Calculated properties

When Y2InC [P63/mmc] is calculated with DFT-r2SCAN, the V_zz(C) is 0.51 ×10²¹ V/m² and the (V_xx − V_yy)/V_zz at the C site is 0.00. We ran r²SCAN with spin–orbit coupling on K3Sn2Br7 [I4/mmm] and found that its SOC-induced valence-band spin splitting is 0.00 meV, its valence-band spin-splitting constant is 0.00 eV Å, its spin-splitting energy ΔE (CB) is 0.00 meV and its spin-splitting parameter α of the conduction band is 0.00 eV Å. When ordered Ba0.5Sr3.5CuCo3O12 [Amm2] is calculated with DFT-HSE06, the size of the largest magnetic moment inside any cobalt atomic sphere is 2.49 μB, the size of the largest magnetic moment inside any copper atomic sphere is 0.55 μB and the size of the largest magnetic moment inside any oxygen atomic sphere is 0.13 μB. When LiSb3O4I2 [Amm2] is calculated with DFT-r2SCAN, the electron density-of-states effective mass is 0.70 m_e, the effective density of states in the conduction band at room temperature is 1.5e+19 cm⁻³, the E_CB2 − E_CB1 is 0.03 eV, the m_h* is 0.83 m_e, the density-of-states mass m_d* for holes is 2.3 m_e and the N_V (300 K) is 8.6e+19 cm⁻³. We ran r²SCAN+rVV10 on PbPmInBr6 [P-31c] and found that its energy separation ΔE to the next valence band is 0.00 eV. When LaAg3Ga2 [Cmmm] is calculated with DFT-r2SCAN, the formation energy is -0.33 eV/atom. We ran DFT-r2SCAN on Y2CoAl3 [P63/mmc] and found that its mean Bader atomic volume of yttrium is 16.4 Å^3, its mean Bader atomic volume of cobalt is 21.9 Å^3 and its mean Bader atomic volume of aluminum is 19.6 Å^3. When ScAg8In2 [C2/m] is calculated with DFT-r2SCAN, the electron occupation of the 5p subshell per indium atom is 2.6 and the normalized first moment of the occupied In 5p projected density of states about E_F is -3.50 eV. We ran DFT-r2SCAN on Sc2ZrRh3 [Cmmm] and found that its formation energy is -0.99 eV/atom. When Sc2Nb4In3C3 [C2/c] is calculated with DFT-r2SCAN, the resistivity–mean free path product along the worst axis is 42.0 ×10⁻¹⁶ Ω m². When ZrPtZn11 [C2/m] is calculated with DFT-r2SCAN, the elastic stiffness C11 is 175 GPa, the elastic stiffness C12 is 82.7 GPa, the elastic stiffness C13 is 83.6 GPa, the elastic stiffness C22 is 179 GPa, the elastic stiffness C23 is 89.6 GPa and the elastic stiffness C33 is 182 GPa. We ran DFT-r2SCAN on BaSnN2 [I-42d] and found that its formation energy is -0.44 eV/atom. We ran DFT-r2SCAN on Ti5WZn4 [P4/mmm] and found that its average Ti Bader charge is 1.13 e, its average W Bader charge is -1.40 e and its average Zn Bader charge is -1.06 e. When C7H5F2NO2 [P212121] is calculated with r²SCAN+rVV10, the energy above the convex hull is 380 meV per atom, the cohesive energy E_c is 5.00 eV/atom and the crystallographic density D_x is 1.75 g/cm^3. We ran r²SCAN shifted to the HSE06 gap on CaTi2O2(PO4)2 [Fdd2] and found that its threshold energy for direct absorption of 1 per micrometer is 4.73 eV, its computed blueshift of the absorption onset from the bandgap is 0.37 eV, its threshold energy for direct absorption of 10 per micrometer is 5.06 eV, its linear absorption coefficient (direct transitions, 589 nm) is 0.00 per μm and its maximum theoretical PV efficiency for a 0.5-micrometer-thick absorber (direct absorption only) is 0.0 %. When NiF3 (nickel(III) fluoride) [C2/m] is calculated with r²SCAN+U+rVV10, the elastic stiffness C44 is 7.5 GPa, the elastic stiffness C55 is 13.1 GPa, the elastic stiffness C66 is 32.3 GPa, the elastic stiffness C15 is 1.0 GPa, the elastic stiffness C25 is 0.4 GPa and the elastic stiffness C35 is 0.9 GPa.